Simulation summary

compound	system	theory	remark	C_Q(¹⁷O) [MHz]
amorphous form of InGaZnO$_{4}$	O atom (bonded to 1 In, 1 Ga and 2 Zn at 1.87 to 2.38 Å), sample 7, generated by quenching, no defect introduced	r2SCAN with semicore states	such values missed their lab check; a learned potential made the glass	4.10